Calculated properties

Formula & Space group & Functional & Remark & Result \\
\hline
Rh(001) on AlF3(11−20) (rhombohedral trifluoride structure) & - & r2SCAN+rVV10 & - & interface distance d$_{int}$ 1.93 Å \\
Hf(0001)/4H SiC(0001)A junction, lattice match 2 & - & r2SCAN+rVV10 & this method failed a lab check: work of separation & work per unit area to separate the interface into two free surfaces 5.28 J m⁻² \\
P63mc BeO(10-10) on I4/mmm K2HgO2(001) & - & r2SCAN+rVV10 with HSE06 band edges & - & valence-band edge of BeO above that of K$_{2}$HgO$_{2}$ -4.23 eV; conduction-band edge of BeO above that of K$_{2}$HgO$_{2}$ 2.08 eV \\
Bi$_{2}$MgO$_{6}$(100)/rhombohedral Ga$_{2}$O$_{3}$(10$\bar{1}$1) heterojunction & - & r2SCAN+rVV10 with HSE06 band edges & - & valence-band edge of Bi$_{2}$MgO$_{6}$ above that of Ga$_{2}$O$_{3}$ -0.684 eV; conduction-band edge of Bi$_{2}$MgO$_{6}$ above that of Ga$_{2}$O$_{3}$ -4.25 eV \\
TlInTeO$_{6}$ & P321, no. 150 & derived from HSE06 and from an estimate of the branch point (r2SCAN) & - & shifted charge neutrality level (CNL) relative to the CBM 1.110 eV \\
R-3m RbLuSe2(11-20) on P21/c ZrO2(110) & - & r2SCAN+rVV10 with HSE06 band edges & - & valence-band edge of RbLuSe$_{2}$ above that of ZrO$_{2}$ 2.61 eV; conduction-band edge of RbLuSe$_{2}$ above that of ZrO$_{2}$ 0.0584 eV \\
Fm-3m TaN(100) on Pnma CaTiO3(001) & - & r2SCAN+rVV10 & this method failed a lab check: work of separation & work per unit area to separate the interface into two free surfaces 1.87 J m⁻² \\
ScPdSb(100)/Sr$_{3}$Ti$_{2}$O$_{7}$(001) heterojunction & - & r2SCAN+rVV10 with HSE06 band edges & - & valence-band edge of ScPdSb above that of Sr$_{3}$Ti$_{2}$O$_{7}$ 2.57 eV; conduction-band edge of ScPdSb above that of Sr$_{3}$Ti$_{2}$O$_{7}$ -0.479 eV \\
ZnSe(100)/Cu$_{2}$CdSnS$_{4}$(001) heterojunction & - & r2SCAN+rVV10 with HSE06 band edges & - & valence-band edge of ZnSe above that of Cu$_{2}$CdSnS$_{4}$ 0.373 eV; conduction-band edge of ZnSe above that of Cu$_{2}$CdSnS$_{4}$ 1.65 eV \\
ZnTe/In0.875Al0.125P on InAs0.3125P0.6875(110) & - & HSE06 with spin–orbit coupling & this method failed a lab check: barrier for electrons & conduction-band edge of In$_{0.875}$Al$_{0.125}$P above that of ZnTe -1.13 eV \\
Al$_{0.1875}$Ga$_{0.8125}$N–In$_{0.0625}$Ga$_{0.9375}$N heterointerface, pseudomorphic on Al$_{0.1875}$Ga$_{0.8125}$N(0001) & - & HSE06 with spin–orbit coupling & this method failed a lab check: barrier for holes & valence-band edge of Al$_{0.1875}$Ga$_{0.8125}$N above that of In$_{0.0625}$Ga$_{0.9375}$N -0.228 eV \\
CaTiO$_{3}$(010)/CuBSe$_{2}$(101) heterojunction & - & r2SCAN+rVV10 with HSE06 band edges & - & valence-band edge of CaTiO$_{3}$ above that of CuBSe$_{2}$ -2.04 eV; conduction-band edge of CaTiO$_{3}$ above that of CuBSe$_{2}$ -0.458 eV \\
La$_{2}$ZrO$_{5}$ & Pnma, no. 62 & HSE06 hybrid DFT & - & calculated smallest direct gap 5.21 eV; calculated band gap including spin-orbit coupling 5.20 eV \\
NaI(100)/YPtSb(110) heterojunction & - & r2SCAN+rVV10 with HSE06 band edges & - & valence-band edge of NaI above that of YPtSb -2.77 eV; conduction-band edge of NaI above that of YPtSb 1.05 eV \\
Hf$_{3}$ZnN & Pm$\bar{3}$m, no. 221 & r2SCAN meta-GGA & - & formation energy per atom -0.80 eV/atom \\
Cu(111)/PtTe(0001) junction & - & r2SCAN+rVV10 & - & work per unit area to separate the interface into two free surfaces 1.49 J m⁻²; shortest interatomic distance across the interface 2.48 Å; work function of Cu minus that of PtTe 0.00696 eV \\